Computed values

compound	symmetry	system	functional	remark	result
P2Pd	No. 15	-	r²SCAN	-	lowest optical phonon at the zone centre (negative if imaginary) 120.8 cm⁻¹; mean lattice thermal conductivity at 300 K 40.27 W/(m K); mean lattice thermal conductivity at 300 K with a single isotope of each element 43.25 W/(m K)
ordered CsAuSe1.5S0.5	No. 38	-	r²SCAN	-	density 6.019 g/cm³; mean distance to the nearest neighbour 2.751 Å; lattice constant a 3.715 Å; lattice constant b 11.58 Å; lattice constant c 11.92 Å; mean distance from the Cs site to its 14 nearest neighbours 3.843 Å
AlCa2O6Ta	No. 225	-	GGA-PBEsol	-	mean electronic relative permittivity 4.417; long-wavelength refractive index (mean over directions) 2.102; birefringence (extraordinary less ordinary index) 0.000
AsBiLa4PSb	No. 10	-	r²SCAN	without LO-TO splitting	highest zone-center phonon 204 cm-1
BeCdSeTe	No. 25	ε = +1.5% along [001], all other strain components zero	GGA-PBEsol	-	lowest optical phonon at the zone centre (negative if imaginary) 64.83 cm⁻¹
CoIrW2	No. 123	-	r2SCAN+SOC	-	density of states within about 0.2 eV of the Fermi level 0.555 states/eV per atom; mean Fermi velocity 5.259 10⁵ m/s
Cd2ZnSeTeS	Cc	-	r2SCAN+D4	doubtful: it includes the strain energy of another functional's geometry	formation energy -0.72 eV/atom
ordered Sc4ZrZn0.5Hg0.5	No. 139	-	GGA-PBEsol	without LO-TO splitting	highest zone-center phonon 224 cm-1